formula & space group & case & functional & remark & result \\
\hline
Ru(0001) with one hcp-bound O atom per four top-layer Ru atoms (2×2 periodicity) & - & C atom (in C5O5W; bonded to O and W; one of 3 alike) of reacted W(CO)6 (split into C5O5W (on Ru) and CO (on Ru)), adsorption density 0.99 nm⁻² & r2SCAN+rVV10 & other products may be lower & bond length C-O 1.14 Å; bond length C-W 2.07 Å; height above the adsorbate-free surface's top heavy atom 2.4 Å \\
α-Al₂O₃ & - & carbon-hafnium pair (C_O–Hf_Al), q = +1, point group C1 & r²SCAN & - & bond length C-O (at the defect) 1.748 Å; net spin moment 0 μB \\
bare RuAl(110) & - & C atom (bonded to O and Ru, and to 2 Ru and Al of the surface; one of 3 alike) of intact adsorbed tricarbonyl(2,3-dimethylbutadiene)ruthenium, coverage 1.00 per nm² & r2SCAN+rVV10 & at best metastable, as a reacted form is lower & bond length C-O 1.24 Å; bond length C-Ru 2.05 Å; shortest bond length C-Ru (to the surface) 2.16 Å; longest bond length C-Ru (to the surface) 2.21 Å; bond length C-Al (to the surface) 2.23 Å; height above the adsorbate-free surface's top heavy atom 1.6 Å \\
uncovered (110) face of molybdenum & - & C atom (bonded to O and Ru, and to 3 Mo of the surface; one of 3 alike) of intact adsorbed tricarbonyl(2,3-dimethylbutadiene)ruthenium, adsorption density 0.89 nm⁻² & r2SCAN+rVV10 & at best metastable, as a reacted form is lower & bond length C-O 1.34 Å; bond length C-Ru 2.01 Å; shortest bond length C-Mo (to the surface) 2.17 Å; longest bond length C-Mo (to the surface) 2.30 Å; height above the adsorbate-free surface's top heavy atom 1.4 Å \\
uncovered (0001) face of cobalt & - & C atom (bonded to O and Mo; one of 3 alike) of intact adsorbed Mo(CO)6, adsorption density 1.19 nm⁻² & r2SCAN+rVV10 & at best metastable, as a reacted form is lower & bond length C-O 1.14 Å; bond length C-Mo 2.02 Å; height above the adsorbate-free surface's top heavy atom 3.5 Å \\
gaseous tris(tert-butoxy)(hydroxy)silane (Si(OH)(OtBu)3) & - & C atom (bonded to O and 3 C; one of 3 alike), molecule in vacuo & r2SCAN+rVV10 & - & bond length C-O 1.44 Å; bond length C-C 1.52 Å \\
gaseous carbonyl fluoride (COF2) & - & C atom (bonded to O and 2 F), molecule in vacuo & r2SCAN+rVV10 & - & bond length C-O 1.17 Å; bond length C-F 1.32 Å \\
(2×2) phase of fcc-site O on Ir(111) at 1/4 ML coverage & - & C atom (bonded to O and Ir of the surface) of reacted CF (split into CO (with O from the slab, on Ir) and F (on Ir)), adsorption density 0.98 nm⁻² & r2SCAN+rVV10 & other products may be lower & bond length C-O (to the surface) 1.14 Å; bond length C-Ir (to the surface) 1.85 Å; height above the adsorbate-free surface's top heavy atom 0.8 Å \\
uncovered (110) face of tungsten & - & C atom (in C5MoO5; bonded to O and Mo; one of 3 alike) of the adsorbed product of the step Mo(CO)6 → Mo(CO)5* + CO*, adsorption density 0.88 nm⁻² & r2SCAN+rVV10 & the product may have lower forms & bond length C-O 1.14 Å; bond length C-Mo 2.04 Å; height above the adsorbate-free surface's top heavy atom 3.3 Å \\
bixbyite In2O3 & Ia-3 & C on O's site next to Mo on In's site, charge +3, C1 symmetry & r²SCAN & - & bond length C-O (at the defect) 1.328 Å; net spin moment 0 μB \\
β-Ga₂O₃ & C2/m & oxygen-site carbon, Cs-symmetric center with net charge 0 at a 3-coordinated oxygen position & HSE06 at r2SCAN's lattice & - & bond length C-O (at the defect) 1.577 Å \\
bare NiAl(110) & - & C atom (bonded to O and 2 C, and to Ni of the surface) of intact adsorbed acetone, coverage 1.08 per nm² & r2SCAN+rVV10 & - & bond length C-O 1.48 Å; bond length C-C 1.51 Å; bond length C-Ni (to the surface) 1.96 Å; height above the adsorbate-free surface's top heavy atom 1.9 Å \\
monoclinic HfO₂ & - & carbon-magnesium pair (C_O–Mg_Hf), q = 0, 3-coordinate O site, point group C1 & RPBE at r2SCAN's lattice & - & bond length C-O (at the defect) 1.331 Å \\
uncovered (111) face of rhodium & - & C atom (in CO; bonded to O, and to 3 Rh of the surface; one of 2 alike) of reacted W(CO)6 (split into C4O4W (on Rh) and 2 × CO (on Rh)), adsorption density 1.01 nm⁻² & r2SCAN+rVV10 & other products may be lower & bond length C-O 1.18 Å; shortest bond length C-Rh (to the surface) 2.05 Å; longest bond length C-Rh (to the surface) 2.08 Å; height above the adsorbate-free surface's top heavy atom 1.4 Å \\
α-cristobalite SiO2(101) with 4.9 single silanols per nm² & - & C atom (in a molecule with no bond to the surface; bonded to O and 2 C) of intact adsorbed acetone, coverage 0.61 per nm² & r2SCAN+rVV10 & - & bond length C-O 1.23 Å; bond length C-C 1.49 Å; height above the adsorbate-free surface's top heavy atom 1.3 Å \\
uncovered (111) face of aluminum & - & C atom (in CO; bonded to O, and to Al of the surface) of the adsorbed product of the step Ru(dmbd)(CO)3 → Ru(dmbd)(CO)2* + CO* (dmbd = 2,3-dimethylbutadiene), adsorption density 0.91 nm⁻² & r2SCAN+rVV10 & the product may have lower forms & bond length C-O 1.15 Å; bond length C-Al (to the surface) 2.00 Å; height above the adsorbate-free surface's top heavy atom 2.0 Å \\
bare Si(100), with buckled dimers (p(2×2)) & - & C atom (bonded to O and Co; one of 2 alike) of intact adsorbed CoCp(CO)2, coverage 0.85 per nm² & r2SCAN+rVV10 & partly dissociated, with a bond stretched by over 18% & bond length C-O 1.14 Å; bond length C-Co 1.75 Å; height above the adsorbate-free surface's top heavy atom 2.1 Å \\
β-Si3N4(0001) with 6.0 NH2 and 6.0 NH per nm² & - & C atom (in C10H14IrO4; bonded to O and 2 C; one of 4 alike) of the adsorbed product of the step N-H* + Ir(acac)3 → N-Ir(acac)2* + Hacac, coverage 0.67 per nm² & r2SCAN+rVV10 & the product may have lower forms & bond length C-O 1.27 Å; shortest bond length C-C 1.40 Å; longest bond length C-C 1.50 Å; height above the adsorbate-free surface's top heavy atom 3.7 Å \\
pristine MgO(100) & - & C atom (in C5H7O2; bonded to O and 2 C; one of 2 alike) of reacted acetylacetone (enol) (split into C5H7O2 (on Mg) and H (on O)), adsorption density 0.71 nm⁻² & r2SCAN+rVV10 & other products may be lower & bond length C-O 1.26 Å; shortest bond length C-C 1.40 Å; longest bond length C-C 1.51 Å; height above the adsorbate-free surface's top heavy atom 3.1 Å \\
gaseous bis(acetylacetonato)tin (Sn(acac)2) & - & C atom (bonded to O and 2 C; one of 4 alike), isolated molecule & r2SCAN+rVV10 & - & bond length C-O 1.26 Å; shortest bond length C-C 1.41 Å; longest bond length C-C 1.50 Å \\
amorphous InGaZnO4 with 6.9 OH per nm² & - & C atom (bonded to O and 2 C, and to O of the surface) of intact adsorbed hexafluoroacetylacetone (enol), coverage 0.86 per nm² & r2SCAN+rVV10 & one small patch, and a learned potential made the glass; the surface is metastable, as it has a lower form; at best metastable, as a reacted form is lower; a bond of the surface opens & bond length C-O 1.41 Å; shortest bond length C-C 1.50 Å; longest bond length C-C 1.54 Å; bond length C-O (to the surface) 1.42 Å; height above the adsorbate-free surface's top heavy atom 1.0 Å \\
clean (101)-oriented anatase-type TiO₂ surface & - & C atom (in C5HF6O2; bonded to O and 2 C; one of 2 alike) of reacted hexafluoroacetylacetone (enol) (split into C5HF6O2 (on Ti) and H (on O)), adsorption density 0.86 nm⁻² & r2SCAN+rVV10 & other products may be lower & bond length C-O 1.26 Å; shortest bond length C-C 1.39 Å; longest bond length C-C 1.54 Å; height above the adsorbate-free surface's top heavy atom 2.3 Å \\
uncovered (111) face of copper & - & C atom (in C5O5W; bonded to O and W, and to Cu of the surface; one of 2 alike) of reacted W(CO)6 (split into C5O5W (on Cu) and CO (on Cu)), adsorption density 1.14 nm⁻² & r2SCAN+rVV10 & other products may be lower & bond length C-O 1.16 Å; bond length C-W 2.04 Å; bond length C-Cu (to the surface) 2.45 Å; height above the adsorbate-free surface's top heavy atom 2.4 Å \\
gaseous dicarbonyl(cyclopentadienyl)(ethyl)ruthenium (RuCpEt(CO)2) & - & C atom (bonded to O and Ru; one of 2 alike), molecule in vacuo & r2SCAN+rVV10 & - & bond length C-O 1.15 Å; bond length C-Ru 1.85 Å \\